DFT results

compound & space group & system & experiment & theory & remark & result \\
\hline
MgHg2CdTe4 & I-42m & - & - & hybrid DFT (HSE06) & - & net moment 0.0 μB per atom \\
Ca2Ni3O8 & C2/m & element: O, site: O2 & - & BSE on r2SCAN & - & depth of the O K edge's first peak under the conduction band by the Bethe-Salpeter equation 1.3 eV; linear dichroism of the O K edge 6.07 Mb \\
ZrFe4Si2 & Pnnm & - & - & DFT (r2SCAN) & - & shear modulus 76 GPa; Young's modulus 194 GPa \\
CaSO4 & P6222 & - & CaSO4 (CaSO4 II (anhydrite), Cmcm): thermal conductivity = 4.757 W/(m K); CaSO4 (anhydrite, Cmcm): thermal conductivity = 4.76 W/(m K) (polycrystal, 298 K) & r2SCAN+rVV10 & - & lattice thermal conductivity along a at 300 K by the Boltzmann equation in r2SCAN 2.37 W/(m K); lattice thermal conductivity along b at 300 K by the Boltzmann equation in r2SCAN 2.37 W/(m K); lattice thermal conductivity along c at 300 K by the Boltzmann equation in r2SCAN 3.88 W/(m K); free path beyond which half of the heat is carried at 300 K by the Boltzmann equation in r2SCAN 15.5 nm; mean lattice thermal conductivity with one isotope of each element at 300 K by the Boltzmann equation in r2SCAN 2.89 W/(m K); share of the heat-carrying phonons' scattering that is by four-phonon collisions at 300 K by the Boltzmann equation in r2SCAN 17.7 % \\
ZnIn2SnAs4 & I-42m & - & - & r2SCAN+rVV10 & - & shear modulus 32 GPa; Young's modulus 81 GPa \\
Ca5MnO6 & C2/m & temperature: 300 & - & DFT (r2SCAN) & without scattering by spins & lattice thermal conductivity in its best direction at 300 K by the Boltzmann equation in r2SCAN 4.88 W/(m K); mean lattice thermal conductivity with one isotope of each element at 300 K by the Boltzmann equation in r2SCAN 4.80 W/(m K); lattice thermal conductivity along a at 300 K by the Boltzmann equation in r2SCAN 4.87 W/(m K); lattice thermal conductivity along b at 300 K by the Boltzmann equation in r2SCAN 4.74 W/(m K); lattice thermal conductivity along c at 300 K by the Boltzmann equation in r2SCAN 4.74 W/(m K) \\
Sc3SiN2 & P6_3/mmc & - & - & DFT (r2SCAN) & - & ratio of the second-greatest to the greatest of the three principal plasma energies 1; share of sunlight that a flat surface absorbs 48 %; transmittance of daylight through a film 10 nm thick 37 %; plasmonic quality −ε1/ε2 at 532 nm 0.049; reflectance at 532 nm 46 %; contrast of the reflectance between polarisations at 532 nm 18 points \\
Bi4Ta2O11 & P-1 & - & - & DFT (r2SCAN) & - & lattice thermal conductivity along a at 300 K by the Boltzmann equation in r2SCAN 1.45 W/(m K); lattice thermal conductivity along b at 300 K by the Boltzmann equation in r2SCAN 1.91 W/(m K); lattice thermal conductivity along c at 300 K by the Boltzmann equation in r2SCAN 1.30 W/(m K); free path beyond which half of the heat is carried at 300 K by the Boltzmann equation in r2SCAN 9.5 nm; mean lattice thermal conductivity with one isotope of each element at 300 K by the Boltzmann equation in r2SCAN 1.55 W/(m K); share of the heat-carrying phonons' scattering that is by four-phonon collisions at 300 K by the Boltzmann equation in r2SCAN 15.6 % \\
Sc3SnN2 & P63/mmc & - & - & DFT (r2SCAN) & - & energy of formation -1.7 eV per atom \\
BeCdSn2P4 & I-4 & temperature: 300, mass of: Be, mass: 300.0 & - & Boltzmann equation in r2SCAN+rVV10, with Be's mass set to 300 & - & mean lattice thermal conductivity at 300 K by the Boltzmann equation in r2SCAN, with one element's mass changed 14.18 W/(m K); lattice thermal conductivity in its best direction at 300 K by the Boltzmann equation in r2SCAN, with one element's mass changed 14.43 W/(m K); lattice thermal conductivity in its worst direction at 300 K by the Boltzmann equation in r2SCAN, with one element's mass changed 13.69 W/(m K); ratio of the best direction's lattice thermal conductivity to the worst's at 300 K by the Boltzmann equation in r2SCAN, with one element's mass changed 1.05; mean lattice thermal conductivity with one isotope of each element at 300 K by the Boltzmann equation in r2SCAN, with one element's mass changed 14.70 W/(m K); mean width of the phonons, as a share of their frequency, at 300 K by the Boltzmann equation in r2SCAN, with one element's mass changed 0.31 % \\
AgGaTe2 & I-42d & (101) surface & - & r2SCAN+rVV10 & - & surface energy 0.4 J/m² \\
CuGeAsS & Pmn2_1 & - & - & DFT (r2SCAN) & - & electronic permittivity by r2SCAN 14.09 \\